Calculated properties

When Mo((CH3)3CN)2Cl2 adsorbed on Mo(110) precovered with 6.8 Cl per nm² (1.75 nm² cell) is calculated with optB88-vdW//rev-vdW-DF2 (remark: the same calculation in rev-vdW-DF2 missed its lab check on clean surfaces; a ligand has nearly left the adsorbed molecule; an adsorbed state may be short-lived; it may split as it lands), the change in adsorbate binding energy from the clean surface (positive = weakened, negative = strengthened) is 3.54 eV.
When SiHI2* on Si-terminated C54-TiSi2(111) with 1.7 preadsorbed C6H6* per nm² (1.82 nm² cell) is calculated with rev-vdW-DF2 (remark: this method missed its lab check on clean surfaces; the clean surface's cell may differ in width), the change in adsorbate binding energy from the clean surface (positive = weakened, negative = strengthened) is -0.27 eV.
We ran optB88-vdW//rev-vdW-DF2 on HCOO on Rh(211) in the presence of preadsorbed acac (1.7 ligands/nm²) (1.78 nm² cell, acac: acetylacetonate) (remark: the same calculation in rev-vdW-DF2 missed its lab check on clean surfaces; the clean surface's cell may differ in width) and found that its change in adsorbate binding energy from the clean surface (positive = weakened, negative = strengthened) is -0.02 eV.
When H2 adsorbed on Ru(10-15) precovered with 1.8 dmpd per nm² (1.69 nm² cell, dmpd: 2,4-dimethylpentadienyl) is calculated with r2SCAN+rVV10//rev-vdW-DF2 (remark: the same calculation in rev-vdW-DF2 missed its lab check on clean surfaces; an adsorbed state may be short-lived; it may split as it lands; the clean surface's cell may differ in width), the change in adsorbate binding energy from the clean surface (positive = weakened, negative = strengthened) is 0.05 eV.